{"compound": "reaction SiFClBrI(g) + e⁻ → SiFClI⁺(g) + Br⁻(g) + e⁻", "method": "B2GP-PLYP-D3(BJ)//ωB97X-D3(BJ)", "remark": "not checked against measurements", "thermochemical threshold Eth(0 K) [eV]": 8.41}
{"compound": "gas-phase electron-impact dissociative ionization BaH + e⁻ → H⁺ + Ba + 2e⁻", "method": "B2GP-PLYP-D3(BJ)//ωB97X-D3(BJ)", "remark": "not checked against measurements", "thermochemical threshold Eth(0 K) [eV]": 15.48}
{"compound": "gas-phase dissociative ionization e⁻ + SiMeBr2 → SiMeBr + Br⁺ + 2 e⁻", "method": "r2SCAN-D4//ωB97X-D3(BJ)", "remark": "not checked against measurements", "thermochemical threshold Eth(0 K) [eV]": 14.81}
{"compound": "the gas-phase ion-pair formation e⁻ + BH(OEt) → BH⁻ + OEt⁺ (rearranged) + e⁻", "method": "CCSD(T)//ωB97X-D3(BJ)", "remark": "not checked against measurements", "thermochemical threshold Eth(0 K) [eV]": 11.21}
{"compound": "ionizing collision of an electron with a free SiHFCl2 molecule producing SiHCl2 + F⁺ + 2e", "method": "PBE0-D3(BJ)//ωB97X-D3(BJ)", "remark": "not checked against measurements", "thermochemical threshold Eth(0 K) [eV]": 23.80}
{"compound": "gas-phase dissociative ionization e⁻ + GaCl(OEt) → GaCl⁺ + OEt + 2 e⁻", "method": "ωB97M-V//ωB97X-D3(BJ)", "remark": "not checked against measurements; a structure keeps a stray imaginary mode", "thermochemical threshold Eth(0 K) [eV]": 11.26}
{"compound": "reaction WHF4(g) + e⁻ → WF4⁺(g) + H⁻(g) + e⁻", "method": "ωB97M-V//ωB97X-D3(BJ)", "remark": "not checked against measurements", "thermochemical threshold Eth(0 K) [eV]": 10.58}
{"compound": "gas-phase dissociative electron attachment e⁻ + HfMe(OMe) → HfMe + OCH3⁻", "method": "ωB97M-V//ωB97X-D3(BJ)", "remark": "not checked against measurements", "thermochemical threshold Eth(0 K) [eV]": 3.65}
{"compound": "reaction ReO(NH2)(g) + e⁻ → Re(NH2)⁺(g) + O⁻(g) + e⁻", "method": "ωB97M-V//ωB97X-D3(BJ)", "remark": "not checked against measurements", "thermochemical threshold Eth(0 K) [eV]": 12.48}
{"compound": "gas-phase dissociative electron attachment e⁻ + GaMe2I → GaMe2 + I⁻", "method": "ωB97M-V//ωB97X-D3(BJ)", "remark": "not checked against measurements", "thermochemical threshold Eth(0 K) [eV]": 0.43}
{"compound": "the gas-phase dissociative electron attachment e⁻ + LuCl2 → LuCl + Cl⁻", "method": "B2GP-PLYP-D3(BJ)//ωB97X-D3(BJ)", "remark": "not checked against measurements", "thermochemical threshold Eth(0 K) [eV]": 0.86}
{"compound": "the gas-phase dissociative electron attachment e⁻ + SiCl2Br2 → SiClBr2⁻ + Cl", "method": "CCSD(T)//ωB97X-D3(BJ)", "remark": "not checked against measurements", "thermochemical threshold Eth(0 K) [eV]": 1.49}
{"compound": "gas-phase dissociative ionization e⁻ + HfCl3(NEtMe) → HfCl3 + NEtMe⁺ (rearranged) + 2 e⁻", "method": "B2GP-PLYP-D3(BJ)//ωB97X-D3(BJ)", "remark": "not checked against measurements", "thermochemical threshold Eth(0 K) [eV]": 9.53}
{"compound": "the gas-phase dissociative electron attachment e⁻ + RhCp(CO) → RhCp⁻ + CO", "method": "r2SCAN-D4//ωB97X-D3(BJ)", "remark": "not checked against measurements; a ground state's spin is unsure", "thermochemical threshold Eth(0 K) [eV]": 1.54}
{"compound": "ionizing collision of an electron with a free AsOBr3 molecule producing AsOBr2 + Br⁺ + 2e", "method": "CCSD(T)//ωB97X-D3(BJ)", "remark": "not checked against measurements", "thermochemical threshold Eth(0 K) [eV]": 13.93}
{"compound": "the gas-phase dissociative ionization e⁻ + Mo(vinyl)F5 → MoF5 + C2H3⁺ + 2 e⁻", "method": "PBE0-D3(BJ)//ωB97X-D3(BJ)", "remark": "not checked against measurements", "thermochemical threshold Eth(0 K) [eV]": 10.05}
{"compound": "gas-phase dissociative electron attachment e⁻ + Al(nPr)Cl2 → AlCl2 + nPr⁻", "method": "CCSD(T)//ωB97X-D3(BJ)", "remark": "not checked against measurements", "thermochemical threshold Eth(0 K) [eV]": 3.42}
{"compound": "gas-phase dissociative ionization e⁻ + Ti(NHMe)(OMe)3 → Ti(OMe)3 + NHMe⁺ (rearranged) + 2 e⁻", "method": "r2SCAN-D4//ωB97X-D3(BJ)", "remark": "not checked against measurements", "thermochemical threshold Eth(0 K) [eV]": 9.41}
{"compound": "the gas-phase dissociative electron attachment e⁻ + SnMe3(OCH2CF3) → SnMe3 + OCH2CF3⁻", "method": "PBE0-D3(BJ)//ωB97X-D3(BJ)", "remark": "not checked against measurements", "thermochemical threshold Eth(0 K) [eV]": 1.22}
{"compound": "ZrO + Cl⁻ channel of DEA to gaseous ZrOCl", "method": "PBE0-D3(BJ)//ωB97X-D3(BJ)", "remark": "not checked against measurements; a ground state's spin is unsure", "thermochemical threshold Eth(0 K) [eV]": 1.37}
{"compound": "ionizing collision of an electron with a free CoHCl molecule producing CoH + Cl⁺ + 2e", "method": "ωB97M-V//ωB97X-D3(BJ)", "remark": "not checked against measurements", "thermochemical threshold Eth(0 K) [eV]": 16.91}
{"compound": "reaction SnClI(g) + e⁻ → SnCl⁺(g) + I⁻(g) + e⁻", "method": "PBE0-D3(BJ)//ωB97X-D3(BJ)", "remark": "not checked against measurements", "thermochemical threshold Eth(0 K) [eV]": 6.98}
{"compound": "the gas-phase dissociative ionization e⁻ + Ru(C6H6)(chd) → Ru(chd) + C6H6⁺ + 2 e⁻", "system": "chd: 1,3-cyclohexadiene", "method": "B2GP-PLYP-D3(BJ)//ωB97X-D3(BJ)", "remark": "not checked against measurements", "thermochemical threshold Eth(0 K) [eV]": 12.63}
{"compound": "gas-phase dissociative ionization e⁻ + tBuNH2 → tBu + NH2⁺ + 2 e⁻", "system": "parent molecule: tert-butylamine", "method": "r2SCAN-D4//ωB97X-D3(BJ)", "thermochemical threshold Eth(0 K) [eV]": 14.27}
{"compound": "gas-phase dissociative ionization e⁻ + Mo(O)MeCl → Mo(O)Me⁺ + Cl + 2 e⁻", "method": "B2GP-PLYP-D3(BJ)//ωB97X-D3(BJ)", "remark": "not checked against measurements", "thermochemical threshold Eth(0 K) [eV]": 12.13}
{"compound": "gas-phase dissociative ionization e⁻ + Mg(NEt2)(OH) → Mg(NEt2)⁺ (rearranged) + OH + 2 e⁻", "method": "B2GP-PLYP-D3(BJ)//ωB97X-D3(BJ)", "remark": "not checked against measurements", "thermochemical threshold Eth(0 K) [eV]": 11.28}
{"compound": "reaction NO3(g) + e⁻ → NO2⁺(g) + O⁻(g) + e⁻", "system": "parent molecule: the neutral radical of the nitrato ligand", "method": "r2SCAN-D4//ωB97X-D3(BJ)", "remark": "not checked against measurements", "thermochemical threshold Eth(0 K) [eV]": 10.63}
{"compound": "gas-phase dissociative ionization e⁻ + InH2(OEt) → InH(OEt)⁺ + H + 2 e⁻", "method": "ωB97M-V//ωB97X-D3(BJ)", "remark": "not checked against measurements", "thermochemical threshold Eth(0 K) [eV]": 9.75}
{"compound": "reaction FeF(CO)3(g) + e⁻ → Fe(CO)3⁺(g) + F⁻(g) + e⁻", "method": "ωB97M-V//ωB97X-D3(BJ)", "remark": "not checked against measurements; a ground state's spin is unsure", "thermochemical threshold Eth(0 K) [eV]": 7.97}
{"compound": "the gas-phase dissociative electron attachment e⁻ + BCl2Br → BCl2 + Br⁻", "method": "PBE0-D3(BJ)//ωB97X-D3(BJ)", "remark": "not checked against measurements", "thermochemical threshold Eth(0 K) [eV]": 0.97}
{"compound": "gas-phase ion-pair formation e⁻ + SnH2(NH2) → SnH2⁺ (as loosely held pieces) + NH2⁻ + e⁻", "method": "CCSD(T)//ωB97X-D3(BJ)", "remark": "not checked against measurements", "thermochemical threshold Eth(0 K) [eV]": 9.08}
{"compound": "gas-phase dissociative ionization e⁻ + nBuNH2 → nBu + NH2⁺ + 2 e⁻", "system": "parent molecule: butylamine", "method": "B2GP-PLYP-D3(BJ)//ωB97X-D3(BJ)", "remark": "this method's mean absolute error is over its lab check's limit", "thermochemical threshold Eth(0 K) [eV]": 14.59}